{"compound": "ordered Si0.5Ge0.5", "space_group": "F-43m", "system": "Ge knock-on, 144-atom simulation box at 0 K, one trajectory at recoil energy 22.6 eV, 4 bonded Si neighbours, knock-on along [-0.2 -1 -0.57] at 29° to the direction towards one of them, Si atom 2.1 Å forward along the recoil axis and 1.2 Å off it", "method": "r²SCAN molecular dynamics", "excess potential energy over the defect-free crystal at t = 665.39 fs [eV]": 12.12, "excess potential energy over the defect-free crystal at t = 999.11 fs [eV]": 10.27}
{"compound": "beta-N4Si3", "system": "Hf_Si-C_Si pair, charge +1, C1 symmetry, local vibrational mode: the highest of 3, mainly a stretch of N-C", "method": "r2SCAN meta-GGA", "harmonic frequency ω [1/cm]": 1362, "harmonic frequency with ¹³C substituted for ¹²C at the defect C atom [1/cm]": 1329, "mode wavenumber in the harmonic approximation (one N 1.35 Å from the defect's C labelled as ¹⁵N rather than ¹⁴N) [1/cm]": 1350}
{"compound": "pristine molybdenum (110) substrate", "system": "surface Mo atom (bonded to 10 Mo, and to 3 C of the adsorbate; 0.1 Å above the adsorbate-free surface's top heavy atom) beside reacted PhSH (split into C6H5S (on Mo) and H (on Mo)), at a coverage of 0.89/nm²", "method": "r²SCAN on r²SCAN+rVV10 geometries", "remark": "other products may be lower", "atoms-in-molecules (AIM) charge on Mo in the ground state [e]": 0.29, "Bader charge of Mo with the core hole (hole charge included) [e]": -0.18}
{"compound": "gas-phase dissociative ionization e⁻ + NbMe5 → NbMe4 + CH3⁺ + 2 e⁻", "method": "r²SCAN-D4//ωB97X-D3(BJ)", "remark": "not checked against measurements", "reaction threshold energy from thermochemistry at 0 K [eV]": 11.99}